Calculated properties

1. a-In–Ga–Zn–O with cation ratio In:Ga:Zn = 3:1:2, O atom (neighbours Ga at 1.88 Å (which has 3 O), Zn at 1.96 Å (4 O), In at 2.24 Å (5 O), Zn at 2.31 Å (4 O); 2.24 Å from the defect) at an O vacancy (charge 0; the missing O was bonded to 2 In, 1 Ga and 1 Zn; nearest metals Ga at 1.5 Å, In at 1.9 Å, Zn at 2.0 Å, In at 2.6 Å and Ga at 3.0 Å), 1 eV broadening, energy scale calibrated to ZnO's measured peak: LAK with a full core hole on r2SCAN geometries (remark: not checked against measurements; a learned potential made the glass) peak absorption cross section at the oxygen K edge (1st peak out of 3) 0.98 Mb, cross section at the 2nd of 3 maxima in the O K-edge NEXAFS 0.97 Mb, photoabsorption cross-section σ at the 3rd of 3 O K-edge peaks 0.43 Mb
2. GaAs, N_As-O_As associate, charge +1, atom: O with 3 Ga at 2.01 to 2.02 Å, part of the defect: r2SCAN ΔSCF (remark: such values missed their lab check; one k-point can split like atoms by about 0.3 eV) O 1s core-level binding energy shift relative to substitutional O on the As site in charge state +1 -0.03 eV, initial-state O 1s binding-energy shift with respect to the O_As defect with charge +1 -0.09 eV, final-state relaxation contribution to the O 1s BE shift (reference: O on the As sublattice at charge +1) 0.06 eV
3. SiO₂ on (110) silicon (model 2), model's 2 Si atoms bonded to three Si and one H in the Si in a stack: PBEsol on HSE06 geometries (remark: atoms' shifts narrowly missed their lab check; one small model of the interface; the frozen core made Si's shifts 12% too large in test molecules) ⟨ΔEB⟩ of Si 2p (initial state, zero at the mean line inside the Si) -0.28 eV, min. initial-state Si 2p CLS (vs. Si interior average) -0.34 eV, highest Si 2p core-level binding-energy shift without final-state effects, measured from the mean line inside the silicon -0.23 eV
4. a-In–Ga–Zn–O with cation ratio In:Ga:Zn = 2:1:1, Zn atom (bonded to 4 O and 1 H; to 4 O without the defect; 1.88 Å from the defect) at an O vacancy holding one H (charge -1; as H on metal; the missing O was bonded to 3 In and 1 Zn; nearest metals In at 2.0 Å, In at 2.1 Å, Zn at 2.3 Å, In at 2.5 Å and Zn at 3.3 Å): LAK on r2SCAN geometries (remark: such values missed their lab check; a learned potential made the glass; it may ionize in a larger cell; metals trap two of the electrons, and in HSE06 such forms are almost never as stable as charge +1; includes a lasting rearrangement of the glass) C_Q(⁶⁷Zn) -22.8 MHz
5. Pca2₁ ZrO₂ with 6.25% Ti on the cation sites, clamped to the polar phase's (111) plane at -1% biaxial strain, in its own lowest orientation, one quasi-random Zr30Ti2O64 cell: HSE06 on r2SCAN+rVV10 geometries (remark: not checked against measurements) relative energy (polar Pca2_1 film = 0) 0.0 meV per formula unit
6. gas-phase reaction Ti(C5Me5)(OMe)3 + H2O → Ti(C5Me5)(OH)(OMe)2 + MeOH: r2SCAN-D4//PBE0-D3(BJ) (remark: not checked against measurements; the saddle lies below the separated products; the barrier from the reactants' complex may be much higher) one-step enthalpic barrier at 298 K, measured from the isolated reactants 5.6 kJ/mol
7. reaction SiH₂(OH)-SiF₃ + HF₂⁻ (Si-Si cleavage, aqueous, Si cluster model), 3 further explicit waters, etchant at 1 mol/L, associative path: ωB97M-V/SMD//B3LYP-D4 (remark: this method missed its lab check) ΔE‡_elec(gas) contribution to ΔG‡ (25 °C) -120.9 kJ/mol, implicit-solvent correction to the activation free energy at 25 °C 83.4 kJ/mol, contribution of the zero-point energy change to the free energy of activation at 25 °C 7.7 kJ/mol, thermal correction to ΔH‡ at 25 °C (ZPE not included) 0.2 kJ/mol, entropic component of the activation free energy (−TΔS, 25 °C) 51.7 kJ/mol
8. B atom inserted into amorphous Ru₅₀Ta₅₀, relaxed from the largest voids, mean over sites: r2SCAN meta-GGA (remark: this method missed its lab check; a learned potential made the glass; single hops understate the barrier to diffusion) migration barrier of the lowest-energy single hop, relative to its starting site 1.13 eV
9. monoclinic HfO2(010) between Pt(111) electrodes, Pt atom (bonded to 12 Pt at 2.74 to 2.85 Å; 4.6 Å into the electrode from the electrode's outer plane) in a stack: LAK ΔSCF on r2SCAN geometries (remark: atoms' shifts narrowly missed their lab check; one small model of the interface) Pt 4f chemical shift from the mean binding energy in the electrode interior -0.01 eV
10. α-quartz SiO₂, Fᵢ-Fᵢ associate, charge -1, spin 1/2, about C1 symmetry, nucleus: Si with 4 O at 1.60 to 1.66 Å, 1.66 Å from the atom with the most spin: DD-PBE0 on HSE06 geometries (remark: this charge is never the stable one; HSE06, which gave the structure, may spread the hole too far) spin density integrated over the atom's Voronoi cell -0.001 electrons
11. clean Si(001)-2×1, with one C atom in the nearest like top site that isn't bonded to the site, reaction SiH4(g) → SiH3* + H* (dissociative adsorption) at the two atoms of one dimer (bare Si and bare Si), 2.36 nm² cell: transition-state theory on HSE06-D3(BJ)//r2SCAN+rVV10 (remark: r2SCAN+rVV10 missed its lab check on barriers) log10 of the rate constant in s⁻¹ from the adsorbed state at 800 °C 11.0, log10 of the rate constant in s⁻¹ from the adsorbed state at 1000 °C 11.2
12. HfF₃ + CH₃F abstraction channel of the gas-phase HfF₄ + CH₃ reaction: ωB97M-V//ωB97X-D3(BJ) (remark: this method missed its lab check on transition metals' reaction enthalpies; strong spin-orbit coupling is left out) enthalpy change of the reaction at 298 K 195.5 kJ/mol, Gibbs free energy change for the reaction at 100 °C and 1 bar 188.8 kJ/mol, Gibbs free energy change for the reaction at 200 °C and 1 bar 188.0 kJ/mol, Gibbs free energy change for the reaction at 300 °C and 1 bar 187.7 kJ/mol, Gibbs free energy change for the reaction at 400 °C and 1 bar 187.7 kJ/mol
13. AlN(10-10), with one NH2 on each top Al and one H on each top N, after replacing 4.3 NH2 per nm² by Cl, 0.93 nm² cell: r2SCAN+rVV10 vacuum-level shift ΔE_vac from the unmodified surface, with the slab-interior potential as reference 0.65 eV
14. breakdown of CHCCCHCHC already adsorbed on iridium (211) into CCHCHC* and CHC*: rev-vdW-DF2 (remark: not checked against measurements) surface reaction energy ΔE, each adsorbate in its own cell -0.47 eV
15. BCl₃ on fluorinated alpha-Al₂O₃(0001) with 15.3 bridge-bonded F per nm², coverage 0.73 per nm², intact: ωB97M-V//r2SCAN+rVV10 (remark: not checked against measurements) E_slab+ads − E_slab − E_ads,free -0.34 eV
16. isolated neutral O–Si atom pair, lowest electronic state found, relative to the separate atoms: scalar-relativistic PBE0 (remark: not checked against measurements) two-body interaction energy at 0.35 Å separation 786.1 eV, two-body interaction energy at 0.4 Å separation 553.5 eV, two-body interaction energy at 0.45 Å separation 400.4 eV, two-body interaction energy at 0.5 Å separation 297.6 eV, two-body interaction energy at 0.6 Å separation 177.1 eV, two-body interaction energy at 0.7 Å separation 113.5 eV
17. gas-phase ion-pair formation e⁻ + InHMe → InMe⁺ + H⁻ + e⁻: CCSD(T)//ωB97X-D3(BJ) (remark: not checked against measurements) thermochemical onset at 0 K 8.02 eV
18. bare amorphous InGaZnO4, reacted SiH3(NiPr2) (split into C6H16NSi (on Ga and O) and H (on Zn)), coverage 0.86 per nm²: r2SCAN on r2SCAN+rVV10 geometries (remark: one small patch, and a learned potential made the glass; other products may be lower) vacuum-level shift upon adsorption (vs. the adsorbate-free surface) -1.29 eV
19. Si(001)-(2×1) slab with the remaining surface sites passivated by hydrogen, band of the bend of GeH bonded to Ge and two Si (2 modes per cell) at the reacting site after the step GeH4(g) → GeH3* + H* (at the two atoms of one dimer (bare Ge and bare Ge)), 2.4 nm² cell: GGA-PBEsol (remark: the product may have lower forms) intensity-weighted band centre (harmonic) 540 1/cm
20. electron-impact dissociative attachment of As(O)H₂ gas forming As(O)H and H⁻: CCSD(T)//ωB97X-D3(BJ) (remark: not checked against measurements) thermochemical onset at 0 K 0.81 eV
21. anatase polymorph of TiO₂ with 1 O-site vacancy and substitution of 1 Ti by Be per 16 formula units, lowest arrangement found, stress-free, space group P1, the ideal anatase cell's axes a ≤ b: GGA-PBEsol (remark: not checked against measurements; the cell is polar, so this may be a frozen ferroelectric's response; includes local shifts around the defects) ionic polarization P_ion (nominal charges) 6.6 μC/cm2
22. trigonal LiYCu₂P₂ (space group P3̄m1), r2SCAN structure: HSE06 + Boltzmann transport with a constant relaxation time (remark: the same calculation in r2SCAN missed its lab check on Hall coefficients for a constant mean free path; its Fermi surface is small, so slight doping could change this greatly) 295 K ordinary Hall coeff. (low field, B along a, − for electrons, + for holes) -66.7 ×10⁻¹⁰ m³/C, low-field ordinary Hall coefficient RH at 295 K for B ∥ c 71.5 ×10⁻¹⁰ m³/C, direction-averaged ordinary low-field Hall coefficient RH at 295 K (negative for electrons) -20.7 ×10⁻¹⁰ m³/C
23. gaseous C3F6, name: hexafluoropropene: ωB97M-V//ωB97X-D3(BJ) (remark: not checked against measurements) anion VDE 2.04 eV
24. gaseous MoCl2(CO)3, name: tricarbonyldichloromolybdenum: ωB97M-V without VV10//ωB97X-D3(BJ) (remark: a ground state's spin is unsure) dipole moment μ 1.71 D
25. an isolated pair of neutral Al and S atoms, lowest electronic state found, spin-unrestricted: scalar-relativistic MP2 (remark: unlike r2SCAN's) number of unpaired electrons (nα − nβ) at r = 0.3 Å 3
26. monoclinic HfZrO₄ (space group Pc), point defect Sr_Hf, an ordered alloy, in its lowest form at each charge: DD-r2SCAN (remark: not checked against measurements) relaxation volume ΔV_rel of the -2 charge state, Fermi energy at the valence band edge 15.0 Å³, charge-state -2 relaxation volume, Fermi level pinned to the conduction band edge 10.7 Å³, sensitivity of the defect formation energy to biaxial tensile strain in the (001) plane, charge state -2, electron chemical potential at the VBM -266 meV/%, first derivative of the defect formation energy with respect to tensile strain, [100] uniaxial stress, q = -2, Fermi level pinned at the top of the valence band -33 meV/%
27. the gas-phase dissociation LaH → La + H: CCSD(T)//ωB97X-D3(BJ) (remark: not checked against measurements; includes a large, rough spin-orbit shift; spin-contaminated; an atom's spin-orbit lowering may be too small) bond dissociation energy at 0 K 2.62 eV
28. the reaction Nb(CO)3* → Nb(CO)2* + CO* on Si-terminated NbSi2(10-12): r2SCAN+rVV10//rev-vdW-DF2 (remark: this method puts whole depositions too far uphill) surface reaction energy ΔE, each adsorbate in its own cell -0.03 eV
29. hydroxylated monoclinic HfO2(-111), with 2.3 terminal OH and 2.3 bridging OH per nm², then modified (OH replaced by Cl: 3.1 per nm²), recoil ejection of Cl from the surface, kick along the outward normal to the Cl atom, which has 2 Cl-Hf bonds to the surface and lies 0.28 Å below the highest atom, 1.31 nm² cell at 0 K: r2SCAN+rVV10 on r2SCAN geometries (remark: not checked against measurements) E_removal (neutral Cl to infinite separation, unrelaxed) 5.84 eV
30. Mo, point defect Fᵢ, in the lowest form on its migration path: RPBE (remark: the same calculation in PBEsol missed its lab check) lowest eigenvalue of the elastic dipole tensor (positive for lattice expansion) 19.5 eV, middle principal value of the elastic dipole tensor Pij (positive = expands the crystal) 19.5 eV, largest eigenvalue of the defect force-dipole tensor (positive when the defect expands the lattice) 20.4 eV
31. polar orthorhombic ZrO₂ (space group 29) with cation-site Tb at 6.25% and compensating O vacancies on 1.56% of the O sublattice, stress-free, one quasi-random Zr30Tb2O63 cell: GGA-PBEsol mean static relative permittivity at constant strain 27.4, clamped static relative permittivity along a (long axis) 22.4, ε22(0), electronic plus ionic, at fixed strain 28.6, polar-axis (c) static dielectric constant, strain-clamped 31.1
32. zinc-blende SiGe (space group F4̄3m), Va_Ge-Fᵢ associate, an ordered alloy, charge -2, spin 1/2, about Cs symmetry, nucleus: Si with 4 Ge at 2.40 Å, 6.13 Å from the atom with the most spin, mean of 2 alike: HSE06 hybrid DFT spin density integrated over the atom's Voronoi cell 0.011 electrons, spin-up minus spin-down s occupation in the atom's PAW sphere 0.001 electrons, atomic p spin population ρp (PAW sphere) 0.004 electrons